Simulation summary

α-quartz SiO2(10-10) with 7.6 vicinal silanols per nm², band of the O-H stretch of hydrogen-bonded OH bonded to Hf and Si (the lower in wavenumber of 2 such; one mode per cell) at the reacting site after the step O-H* + HfCl4 → O-HfCl3* + HCl, 1.3 nm² cell / PBEsol (remark: the product may have lower forms) / average bond length for the stretching mode: 1.009 Å